Q: What does DFT (PBEsol) give for erbium-doped wurtzite AlN (16.7% of cation sites) (zero stress, one Al40Er8N48 special quasirandom structure (SQS)) (remark: the same calculation in r2SCAN+rVV10 missed its lab check)?
A: The optical dielectric constant normal to the c-axis is 5.11 and the εzz^∞ (z ∥ c) is 5.30.